LiAgCo2F8 (Cmmm) was studied in r²SCAN+U, where its total magnetic moment per atom equals 0.00 μB per atom.